Calculated properties

When La in place of Hf paired with a vacancy of O at the 180° domain wall on (100) in polar orthorhombic (Pca21) HfO2 (with the tetragonal pattern kept and the polar layers in register, charge +1, defect at (0.5, 0, 0.5) and (0.25, -0.25, 0.25) of the non-polar parent's cell, 3-fold O site, one defect per 51 Å² of wall) is calculated with r2SCAN+rVV10 (remark: the defect changes its form as the wall passes), the minimum La bond length at the lowest-energy domain-wall site is 2.20 angstrom, the Bader charge of La at its most stable site at the domain wall is 2.13 e, the shortest La bond length in the preferred domain is 2.27 angstrom and the Bader atomic charge of La in the domain where it is most stable is 2.11 e.